At the r2SCAN level, delta′-Ti2N (I41/amd) shows a net magnetization of 0.0 μB per atom.
According to r2SCAN, CoFe4V (P4/mmm, No. 123) has a net magnetization of 1.7 μB per atom.